Calculated properties

Compound & Case & Functional & Remark & Desorption energy (E$_{des}$) of the etch product [eV] \\
\hline
MgF$_2$(110) & reaction Mg(tfac)2* → Mg vacancy + Mg(tfac)2(g) (tfac = trifluoroacetylacetonate) at a top Mg atom (originally bonded to 5 F), periodic surface cell, 1.58 nm² in area & HSE06-D3(BJ)//r2SCAN+rVV10 & not checked against measurements; a state may be metastable & 4.20 \\
(10$\bar{1}$4) surface of CoCl$_2$ with one extra CoCl$_2$ unit & reaction Co(NMe3)2* + 2 Cl* → CoCl2(NMe3)2(g) at the added Co atom (originally bonded to 4 Cl), periodic surface cell, 1.49 nm² in area & rev-vdW-DF2//r2SCAN+rVV10 & not checked against measurements & 1.17 \\
fluorinated ($\bar{1}$11) facet of m-HfO$_2$ carrying 18.3 F per square nanometre & reaction Hf(tfac)* + 3 F* → Hf vacancy + HfF3(tfac)(g) (tfac = trifluoroacetylacetonate) at a top Hf atom (originally bonded to 6 F; already out on the surface, 6.3 Å from its lattice site), rebuilt surface, 1.31 nm² simulation cell & r2SCAN+rVV10 & not checked against measurements; the surface has many rebuilt forms, and lower ones may exist; the surface is metastable, as it has a lower form & 3.54 \\
fluorinated (110)-oriented rutile SnO$_2$ with a surface fluorine concentration of 9.3 atoms nm⁻² & reaction Sn(SCH3)4* → Sn vacancy + Sn(SCH3)4(g) at a top Sn atom (originally bonded to 5 O and 1 F), periodic surface cell, 1.29 nm² in area & HSE06-D3(BJ)//r2SCAN+rVV10 & not checked against measurements; a state may be metastable; sensitive to the slab's thickness & 2.86 \\
glassy GaF$_3$ & reaction Ga(C2H5)* + 2 F* → Ga vacancy + GaF2(C2H5)(g) at a top Ga atom (originally bonded to 5 F), periodic surface cell, 1.39 nm² in area & RPBE//r2SCAN+rVV10 & not checked against measurements; one site of one small amorphous model & 1.85 \\
bare bixbyite In2O3(111) & reaction InCl3(py)2* + 3 H* (on O) → In vacancy holding 3 H + InCl3(py)2(g) (py = pyridine) at a top In atom (originally bonded to 5 O), 1.78 nm² cell & RPBE//r2SCAN+rVV10 & not checked against measurements; a state may be metastable & 0.39 \\
ZnF2(110) & reaction Zn(NMe3)* + 2 F* → Zn vacancy + ZnF2(NMe3)(g) at a top Zn atom (originally bonded to 5 F), 1.65 nm² cell & rev-vdW-DF2//r2SCAN+rVV10 & not checked against measurements & 3.65 \\
six-coordinate site of α-AlF$_3$(01$\bar{1}$2) & reaction Al(NH2)2* + F* → Al vacancy + AlF(NH2)2(g) at a top Al atom (originally bonded to 6 F), periodic surface cell, 1.92 nm² in area & RPBE//r2SCAN+rVV10 & not checked against measurements & 3.91 \\
CuBr(110) & reaction CuCl* → Cu vacancy + CuCl(g) at a top Cu atom (originally bonded to 3 Br), periodic surface cell, 1.78 nm² in area & r2SCAN+rVV10 & not checked against measurements; the whole slab distorted, so it may not be the real surface & 2.94 \\
NiF2(110) & reaction Ni(HCOO)2* → Ni vacancy + Ni(HCOO)2(g) at a top Ni atom (originally bonded to 5 F), 1.20 nm² cell & HSE06-D3(BJ)//r2SCAN+rVV10 & not checked against measurements; another spin state is close in energy & 5.32 \\
ScF3(100) at its fivefold site & reaction Sc(N2H4)2* + 3 F* → Sc vacancy + ScF3(N2H4)2(g) at a top Sc atom (originally bonded to 5 F), 1.62 nm² cell & RPBE//r2SCAN+rVV10 & not checked against measurements; a state may be metastable; includes a rearrangement of the surface; the vacancy's form may be peculiar to r2SCAN+rVV10 & 3.80 \\
LaCl3(10-10) & reaction La(SCH3)2* + Cl* → La vacancy + LaCl(SCH3)2(g) at a top La atom (originally bonded to 8 Cl), 1.96 nm² cell & HSE06-D3(BJ)//r2SCAN+rVV10 & not checked against measurements & 6.15 \\
fluorinated α-Al$_2$O$_3$(0001), θ(F) = 10.2 nm⁻² & reaction Al(NMe3)2* + 3 F* → Al vacancy + AlF3(NMe3)2(g) at a top Al atom (originally bonded to 3 F and 3 O), rebuilt surface, 1.37 nm² simulation cell & HSE06-D3(BJ)//r2SCAN+rVV10 & not checked against measurements; a state may be metastable; the surface has many rebuilt forms, and lower ones may exist & 3.75 \\
HfF$_4$(100) & reaction Hf(DME)* + 4 F* → Hf vacancy + HfF4(DME)(g) (DME = 1,2-dimethoxyethane) at a top Hf atom (originally bonded to 6 F), periodic surface cell, 1.52 nm² in area & RPBE//r2SCAN+rVV10 & not checked against measurements & -0.16 \\
chlorinated ($\bar{1}$11) facet of m-HfO$_2$ carrying 9.2 Cl per square nanometre & reaction Hf(dmae)3* + Cl* → Hf vacancy + HfCl(dmae)3(g) (dmae = 2-dimethylaminoethoxide) at a top Hf atom (originally bonded to 4 O and 3 Cl), periodic surface cell, 1.31 nm² in area & HSE06-D3(BJ)//r2SCAN+rVV10 & not checked against measurements; includes the strain of a crowded layer; may include a rearrangement of the surface & 2.77 \\
bare hexagonal La2O3(0001) & reaction La(tfac)3* + 3 H* (on O) → La vacancy holding 3 H + La(tfac)3(g) (tfac = trifluoroacetylacetonate) at a top La atom (originally bonded to 6 O), 1.20 nm² cell & HSE06-D3(BJ)//r2SCAN+rVV10 & not checked against measurements; crowded by its periodic images & 4.98 \\
glassy ZrF$_4$ & reaction Zr(acac)3* + F* → Zr vacancy + ZrF(acac)3(g) at a top Zr atom (originally bonded to 6 F), periodic surface cell, 1.39 nm² in area & rev-vdW-DF2//r2SCAN+rVV10 & not checked against measurements; a state may be metastable; crowded by its periodic images; one site of one small amorphous model & 2.49 \\
clean bixbyite Sc$_2$O$_3$(111) & reaction Sc(CF3COO)3* + 3 H* (on O) → Sc vacancy holding 3 H + Sc(CF3COO)3(g) at a top Sc atom (originally bonded to 5 O), periodic surface cell, 1.67 nm² in area & RPBE//r2SCAN+rVV10 & not checked against measurements; a state may be metastable & 2.17 \\
SnF$_4$(001) & reaction SnI3* + F* → Sn vacancy + SnFI3(g) at a top Sn atom (originally bonded to 6 F), periodic surface cell, 1.65 nm² in area & HSE06-D3(BJ)//r2SCAN+rVV10 & not checked against measurements; a state may be metastable & 2.17 \\
CuCl$_2$(001) & reaction Cu(CNCH3)2* + 2 Cl* → Cu vacancy + CuCl2(CNCH3)2(g) at a top Cu atom (originally bonded to 4 Cl), periodic surface cell, 1.67 nm² in area & RPBE//r2SCAN+rVV10 & not checked against measurements; a lower magnetic state may exist; a state may be metastable; another spin state is close in energy; its electronic state is in doubt & -0.04 \\
CoO(100) at zero adsorbate coverage & reaction Co(CF3COO)2* + 2 H* (on O) → Co vacancy holding 2 H + Co(CF3COO)2(g) at a top Co atom (originally bonded to 5 O), periodic surface cell, 1.42 nm² in area & HSE06-D3(BJ)//r2SCAN+rVV10 & not checked against measurements; a structure isn't fully relaxed; includes a rearrangement of the surface & 3.46 \\
MnCl$_2$(10$\bar{1}$4) & reaction Mn(OCH3)* + Cl* → Mn vacancy + MnCl(OCH3)(g) at a top Mn atom (originally bonded to 5 Cl), periodic surface cell, 1.58 nm² in area & ωB97M-V//r2SCAN+rVV10 & not checked against measurements & 3.53 \\
CuCl(110) & reaction Cu(CH3CN)* + Cl* → Cu vacancy + CuCl(CH3CN)(g) at a top Cu atom (originally bonded to 3 Cl), 1.60 nm² cell & HSE06-D3(BJ)//r2SCAN+rVV10 & not checked against measurements; the whole slab distorted, so it may not be the real surface & 1.99 \\
CdF2(111) & reaction Cd(CO)* + 2 F* → Cd vacancy + CdF2(CO)(g) at a top Cd atom (originally bonded to 7 F), 1.50 nm² cell & r2SCAN+rVV10 & not checked against measurements & 4.94 \\